Calculations on single Mo atom on freestanding 1T-HfSe2 monolayer with two Se vacancies at nearest sites on opposite faces with rev-vdW-DF2 on r2SCAN+rVV10 geometries (remark: the same calculation in r2SCAN+rVV10 missed its lab check; includes a lasting relaxation of the sheet; the empty opening is metastable) yield a binding energy (at its deepest site, against the free atom, positive if bound) of 4.44 eV and an energy relative to an adatom on the pristine sheet (at its deepest site) of -0.55 eV.

Calculations on one Fe atom on free-standing monolayer 1T-PtS2 with one S vacancy in the upper face with HSE06+rVV10 on r2SCAN+rVV10 geometries (remark: the same calculation in r2SCAN+rVV10 missed its lab check; a lower state that displaces an atom of the sheet isn't counted) yield a binding energy (at its deepest site, against the free atom, positive if bound) of 3.73 eV and an energy relative to an adatom on the pristine sheet (at its deepest site) of -2.15 eV.

Calculations on Pd single atom + 21.8° 5/7 tilt GB (N-N bonds) in free-standing h-BN monolayer with rev-vdW-DF2 on r2SCAN+rVV10 geometries (remark: the same calculation in r2SCAN+rVV10 missed its lab check) yield a binding energy (at its deepest site, against the free atom, positive if bound) of 1.21 eV, an energy relative to the free atom (at the transition state for passing through) of 1.75 eV, an energy relative to an adatom on the pristine sheet (at its deepest site) of -0.10 eV and an energy relative to an adatom on the pristine sheet (at the transition state for passing through) of 2.86 eV.

Calculations on one Na atom on free-standing monolayer 1H-MoS2 with a vacancy of one Mo and three of its S neighbours (cut from the upper face) with RPBE on r2SCAN+rVV10 geometries (remark: the same calculation in r2SCAN+rVV10 missed its lab check) yield a binding energy (at its deepest site, against the free atom, positive if bound) of 2.05 eV, an energy relative to the free atom (at the transition state for passing through) of -0.32 eV, an energy relative to an adatom on the pristine sheet (at its deepest site) of -1.18 eV and an energy relative to an adatom on the pristine sheet (at the transition state for passing through) of 0.55 eV.

Calculations on one Sb adatom on a free-standing one-layer h-BN sheet with a single B vacancy whose 3 rim atoms are O in place of the host atoms with HSE06+rVV10 on r2SCAN+rVV10 geometries (remark: the same calculation in r2SCAN+rVV10 missed its lab check) yield a binding energy (at its deepest site, against the free atom, positive if bound) of 0.19 eV, an energy relative to the free atom (at the transition state for passing through) of 5.13 eV, an energy relative to an adatom on the pristine sheet (at its deepest site) of -0.02 eV and an energy relative to an adatom on the pristine sheet (at the transition state for passing through) of 5.31 eV.

Calculations on single Mn atom on suspended single-layer 1H-MoSe2 with one V_Se in the top face with r2SCAN+rVV10 (remark: this method missed its lab check) yield a binding energy (at its deepest site, against the free atom, positive if bound) of 3.53 eV, an energy relative to the free atom (at the transition state for passing through) of -0.22 eV, an energy relative to bulk Mn (at its deepest site) of -0.08 eV, an energy relative to bulk Mn (at the transition state for passing through) of 3.23 eV, an energy relative to an adatom on the pristine sheet (at its deepest site) of -2.65 eV and an energy relative to an adatom on the pristine sheet (at the transition state for passing through) of 0.66 eV.

Calculations on lone sodium adatom on suspended monolayer 1H-WSe2 with one oxygen dopant replacing an Se atom of the upper face with HSE06+rVV10 on r2SCAN+rVV10 geometries (remark: the same calculation in r2SCAN+rVV10 missed its lab check) yield a binding energy (at its deepest site, against the free atom, positive if bound) of 1.20 eV, an energy relative to the free atom (at the transition state for passing through) of 4.47 eV, an energy relative to an adatom on the pristine sheet (at its deepest site) of -0.46 eV and an energy relative to an adatom on the pristine sheet (at the transition state for passing through) of 5.20 eV.

Calculations on lone nickel adatom on suspended monolayer 1H-MoS2 with one oxygen dopant replacing an S atom of the upper face with HSE06+rVV10 on r2SCAN+rVV10 geometries (remark: the same calculation in r2SCAN+rVV10 missed its lab check) yield a binding energy (at its deepest site, against the free atom, positive if bound) of 2.30 eV, an energy relative to the free atom (at the transition state for passing through) of 1.83 eV, an energy relative to an adatom on the pristine sheet (at its deepest site) of 0.01 eV and an energy relative to an adatom on the pristine sheet (at the transition state for passing through) of 4.14 eV.